Calculated properties

Calculations on S on O's site next to Sc on Hf's site in monoclinic HfO2 (P21/c) (charge 0, spin 1/2, on the O site with 3 Hf at a mean 2.08 Å, about C1 symmetry, nucleus: O with 3 Hf at 2.08 to 2.15 Å, 2.99 Å from the atom with the most spin) with r²SCAN on HSE06 geometries (remark: this charge is never the stable one) yield a C$_{Q}$(¹⁷O) of 1.63 MHz and a local spin population from Voronoi analysis of 0.029 electrons.

Calculations on the Ti-H pair (Ti$_\text{Al}$–H$_\text{i}$) in w-AlN (charge -1, spin 1/2, about Cs symmetry, nucleus: Ti with 1 H at 1.73 Å and 4 N at 1.99 to 2.13 Å, part of the defect and with the most spin) with HSE06 (remark: transition-metal guests' couplings missed their lab check; much of the isotropic part may be the PAW potential's error; the orbital term is left out, and may be large) yield an isotropic part of the ⁴⁷Ti hyperfine tensor of 36.6 MHz.

Calculations on the gas-phase ion-pair formation e⁻ + WO2(NEt2)2 → WO2(NEt2)⁻ + NEt2⁺ (rearranged) + e⁻ with B2GP-PLYP-D3(BJ)//ωB97X-D3(BJ) (remark: not checked against measurements) yield a thermodynamic threshold energy at 0 K of 7.47 eV.

Calculations on the Au-Li pair (Au$_\text{Si}$–Li$_\text{i}$) in diamond cubic Si (charge -2, atom: Li with 1 Au at 2.40 Å and 9 Si at 2.48 to 2.76 Å, part of the defect) with PBEsol ΔSCF on r²SCAN geometries (remark: such values missed their lab check, which had only other elements; one k-point can split like atoms by about 0.3 eV) yield a Li 1s core-level shift with respect to the lithium interstitial in the +1 charge state of -1.66 eV.

With rev-vdW-DF2//r²SCAN+rVV10, we obtain for the reaction N2H4 → NH2* + NH2* (dissociative adsorption) on clean (111) surface of Ni (0.83 nm² cell) (remark: r2SCAN+rVV10 missed its lab check on barriers) a forward reaction barrier from the adsorbed state of 0.52 eV, a TS energy vs. separated reactants of -0.72 eV and a barrier for the reverse reaction of 1.91 eV.

With r²SCAN+rVV10, we obtain for a C atom (bonded to 2 H, C and S) of intact adsorbed EtSH on chlorinated rutile TiO2(110), with 2.6 terminal Cl and 2.6 bridging Cl per nm² (coverage 0.87 per nm²) a carbon–hydrogen bond length of 1.09 Å, a d_C-C of 1.52 Å, a carbon–sulfur bond length of 1.82 Å and a height z (z = 0 at the top heavy atom of the adsorbate-free surface) of 0.5 Å.

With binary-encounter-Bethe (BEB) theory on G0W0 levels//ωB97X-D3(BJ), we obtain for gaseous InH3(PH3) (name: trihydrido(phosphine)indium) (remark: not checked against measurements) a total electron ionization cross section at 10 eV of 0.0124 Å², a total electron ionization cross section at 12 eV of 0.854 Å², a total electron ionization cross section at 15 eV of 2.27 Å², a total electron ionization cross section at 20 eV of 4.89 Å², a total electron ionization cross section at 30 eV of 8.19 Å² and a total electron ionization cross section at 50 eV of 10.5 Å².

With HSE06-D3(BJ)//r²SCAN+rVV10, we obtain for the etch reaction NiF2(s) + H(Me2amd)(g) → NiF(Me2amd)(g) + HF(g) (Me2amd = N,N'-dimethylacetamidinate) of NiF$_{2}$ (bulk) (P42/mnm) (remark: only r2SCAN+rVV10 has a lab check's verdict) an overall reaction energy per removed atom of 2.82 eV.

Calculations on the reaction Co(tmeda)Cl2* → Co(CH3N(CH3)CH2CHN(CH3)CH3)Cl2* + H* on Co(0001) (tmeda: tetramethylethylenediamine) with rev-vdW-DF2 (remark: the barrier may be far too high, as the path may not begin at the reactant's lowest pose; it probably has a faster way to split; further bonds break past the saddle) yield a breaking C-H bond distance at the TS of 1.56 Å, a magnitude of the imaginary frequency at the transition state in the rigid-slab approximation of 844 cm⁻¹, a net Bader charge of the adsorbate at the transition state of -0.46 e and an E$_{ZPE}$(TS) − E$_{ZPE}$(IS) of -0.21 eV.

Calculations on Si on W's site beside a vacancy of S in free-standing monolayer 2H-WS2 with rev-vdW-DF2 (remark: not checked against measurements) yield a formation energy when neutral (from diamond-structure Si, bcc W and α-S) of 5.57 eV.

Calculations on the breakup of surface-bound HCOOH into adsorbed HCO and OH fragments on the (211) face of rhodium already carrying 9.4 CO per square nanometer (1.07 nm² cell) with harmonic transition-state theory on RPBE//rev-vdW-DF2 yield a log10 of the backward rate constant in site⁻¹ s⁻¹ at 300 °C and unit coverages of 0.9 and a log10 of the reactive uptake coefficient at 300 °C, excluding site blocking by the layer of -29.3.

With LC-ωPBE-D3(BJ)/SMD//B3LYP-D4, we obtain for aqueous-phase Si-N cleavage by HF + HCl in Si(NH$_{2}$)(OH)$_{2}$-NH$_{2}$ (SiN cluster model) (3 further explicit waters, etchant at 1 mol/L, its parts already together, associative path) (remark: this method missed its lab check; ωB97M-V's Si-N barriers are far below those from measured etch rates) a Gibbs free energy of activation ΔG‡ at 25 °C for the greatest climb from the reactants or any previously reached minimum of 45.3 kJ/mol and a common logarithm of the transition-state theory (TST) rate per bond per second with 1 molar pre-associated etchant at 25 °C of 4.9.

Calculations on the oxidative addition RhCl(CO)(g) + HF(g) → RhHClF(CO)(g) with CCSD(T)//ωB97X-D3(BJ) (remark: the same calculation in ωB97M-V missed its lab check on activation energies; its basis overbinds saddles with such heavy atoms, so the barrier is probably too low) yield a singlet TS enthalpy relative to isolated reactants (T = 298 K) of 37.9 kJ/mol.

With r2SCAN, we obtain for Rh at an interstitial site (Rh$_\text{i}$) in orthorhombic ZrSi$_{2}$ (Cmcm, no. 63) (remark: not checked against measurements) a Rh defect formation energy (reference: elemental bulk Rh) of -1.42 eV.

With optB88-vdW//rev-vdW-DF2, we obtain for the reaction Ru(Me-amd)2(CO)2* → Ru(CH3NC(CH3)NCH2)(Me-amd)(CO)2* + H* on Ru(0001) precovered with 15.7 Zn per nm² (1.59 nm² cell, Me-amd: N,N'-dimethylacetamidinate) (remark: the same calculation in rev-vdW-DF2 missed its lab check on clean surfaces' barriers) an E$_{a}$ from the adsorbed reactant of 1.35 eV and a transition-state energy referenced to the vapor-phase reactant of 0.56 eV.

With PBEsol, we obtain for antipolar orthorhombic (Pbca) Hf0.5Zr0.5O2 with Ce on 12.5% of the cation sites (clamped to the polar phase's (111) plane at 0% biaxial strain, in its own lowest orientation, one quasi-random Hf14Zr14Ce4O64 cell) (remark: not checked against measurements) a relative energy (polar Pca2_1 film = 0) of -3.3 meV per formula unit.

With PBE0-D3(BJ)/SMD//B3LYP-D4, we obtain for Ge-Ge bond cleavage by F⁻ in the germanium cluster model Ge(OH)F$_{2}$-GeH$_{3}$ in water (3 further explicit waters, etchant at 1 mol/L, associative path) (remark: this method missed its lab check; B3LYP-D4 and ωB97M-V disagree, so the saddle may be misplaced; ωB97M-V's barriers for Ge and SiGe are far above those from measured etch rates) a Gibbs free energy of activation ΔG‡ at 25 °C for the greatest climb from the reactants or any previously reached minimum of 142.6 kJ/mol and a common logarithm of the transition-state theory (TST) rate per bond per second in 1 molar etchant at 25 °C of -12.2.

With r2SCAN, we obtain for a Zn atom (bonded to 4 O; to 5 O without the defect; 2.81 Å from the defect) at interstitial H (charge -1; as H on metal; nearest metals Zn at 1.8 Å, In at 1.9 Å, In at 2.3 Å, Zn at 2.8 Å and Zn at 3.2 Å) in amorphous In-Zn oxide (In:Zn = 1:2) (remark: such values missed their lab check; a learned potential made the glass; usually not the lowest form at this charge; includes a lasting rearrangement of the glass) a ⁶⁷Zn quadrupolar coupling constant C_Q of -18.6 MHz and an asymmetry parameter of the nuclear quadrupole interaction of 0.57.

Calculations on Fe on Si's site in 3C-SiC (F-43m) (3C polytype, charge +2, spin 1, about Td symmetry, nucleus: Si with 4 C at 1.88 to 1.89 Å, 5.34 Å from the atom with the most spin, mean of 12 alike) with r²SCAN on HSE06 geometries (remark: may be spin-contaminated) yield a local spin population from Voronoi analysis of 0.000 electrons.

With HSE06+D3(BJ), we obtain for an O vacancy with 2 N in place of 2 O beside it near the interface of amorphous HfO2 on monolayer MoS2 (1.1 Å into the amorphous HfO2 from interface 1) (remark: one site in one model; shallow levels aren't counted; involves a charge at which two N have bonded as N2 or its anion; the defect moves or rebonds away from this site; includes a wider rearrangement of the stack) a lowest-energy charge state when the Fermi level lies at the monolayer MoS$_{2}$ valence-band edge of 6 e and a q$_{stable}$ (E$_{F}$ = E$_{CBM}$ of monolayer MoS$_{2}$) of 0.00 e.

Calculations on an O atom (bonded to 1 In, 1 Ga and 2 Zn; to 2 In, 1 Ga and 1 Zn without the defect; 3.13 Å from the defect) at an O vacancy (charge +2; the missing O was bonded to 1 In, 1 Ga and 1 Zn; nearest metals Zn at 1.8 Å, In at 2.3 Å, Ga at 2.5 Å, Ga at 3.5 Å and In at 4.0 Å) in low-density non-crystalline InGaZnO$_{4}$ (mass density 5.24 g/cm³) with LAK on r²SCAN geometries (remark: such values missed their lab check; a learned potential made the glass; includes a lasting rearrangement of the glass) yield a ¹⁷O quadrupolar coupling constant C_Q of -2.56 MHz.

With HSE06, we obtain for interstitial oxygen near the interfaces of SiO$_{2}$ on the polar basal faces of 4H-SiC (7.2 Å into the 4H-SiC from interface 1, the Si face, (0001), of 4H-SiC against SiO2, bonded to 1 C + 2 Si at charge +2, bonded to 4 Si at charge -2) (remark: one site in one model; its depth differs with its charge; this method missed its lab check; includes rebonding) a vertical (+1 → 0) level relative to the valence band maximum of 4H-SiC of 1.96 eV, a relaxation energy after the vertical transition from charge +1 to 0 of 1.70 eV and a configuration-coordinate difference ΔQ between the +1 and 0 charge states of 10.3 amu^½ Å.

Calculations on the reaction Ir(CH2CHCH2)(CO)3* + O* → Ir(CH2CHCH)(CO)3* + OH* on Ir(100) with harmonic transition-state theory on r²SCAN+rVV10//rev-vdW-DF2 (remark: the same calculation in rev-vdW-DF2 missed its lab check on barriers) yield a log₁₀(k$_{1}$/s⁻¹), forward step, per site with θ = 1 for each adsorbed reactant, T = 200 °C of 0.2, a log₁₀(k$_{1}$/s⁻¹), forward step, per site with θ = 1 for each adsorbed reactant, T = 300 °C of 2.5, a log₁₀(k$_{1}$/s⁻¹), forward step, per site with θ = 1 for each adsorbed reactant, T = 400 °C of 4.2 and a log10 of the backward rate constant in site⁻¹ s⁻¹ at 300 °C and unit coverages of -3.0.

With DLPNO-CCSD(T)/CBS//B3LYP-D4 plus ωB97M-V/SMD solvation, we obtain for Ti-N scission by HCl at an oxidized Ti nitride surface (aqueous, cluster model TiF$_{3}$-NH$_{2}$) (3 further explicit waters, etchant at 1 mol/L, its parts already together, a path on which the metal first binds the new group) (remark: this method missed its lab check; the change with temperature is unreliable; the metal has fewer neighbors than in many solids, so may react far more easily than its film; the metal may hold too few waters; ωB97M-V's barriers on metals are below measured ones) a common logarithm of the transition-state theory (TST) rate per bond per second with 1 molar pre-associated etchant at 80 °C of 3.1.